| Formula | Space group | System | Theory | Remark | Result |
|---|---|---|---|---|---|
| TiVO4 | Pmc21 | Bi substituting for V, 1 in 4 | r2SCAN+rVV10 | - | calculated gap between filled and empty levels 0.798 eV |
| Au4InGa2 | - | (10-11)-oriented film, about 11 Å thick, orientation given in the ordered crystal's axes, with tin in place of the outermost gallium | HSE06 | - | calculated band gap 0.00 eV |
| Cd3HgZn2Se6 | Cm | neutral Se vacancy (next to 2 Cd, 1 Hg and 1 Zn), 36-atom cell, from the pure elements | r2SCAN | - | formation energy 1.98 eV |
| Hf2PdSi2 | #71 | - | LDA | doubtful: it includes the strain energy of another functional's geometry | formation energy -0.92 eV/atom |
| Mg2YAu | #216 | - | MS2 | - | density of states within about 0.4 eV of the Fermi level 0.506 states/eV per atom |
| ZrMnPt2 | #119 | - | PBEsol | - | density of states within about 0.2 eV of the Fermi level 0.472 states/eV per atom; mean Fermi velocity 4.282 10⁵ m/s; spin polarisation near the Fermi level -44.76 %; shear modulus (Hill average) 78.27 GPa; Young's modulus (Hill average) 207.5 GPa; elastic constant C11 280.1 GPa |
| B2 RhIn | - | - | N12 | - | density of states within about 0.4 eV of the Fermi level 0.514 states/eV per atom |
| Cs2TaBrI5 | #107 | Te_Br defect, 1 in every 4 substituted | r2SCAN | - | lattice constant a 8.230 Å; lattice constant c 11.50 Å; mean distance from the doped site to its nearest neighbour 2.546 Å; change in volume per atom 0.723 % |
| LaNb2Al4 | I4/mmm | (100) surface, 3.5 Å film | r2SCAN | - | surface energy 1.76 J/m2 |
| MgCdTe2 | R3m | (11-20) surface, 4.6 Å film | HSE06 | - | ionization potential 6.15 eV |
| TiV2Co9 | #123 | - | r2SCAN | - | lattice constant a 3.497 Å; lattice constant c 10.49 Å |
| MgZr3N | #47 | - | EV93 | - | density of states within about 0.4 eV of the Fermi level 0.619 states/eV per atom |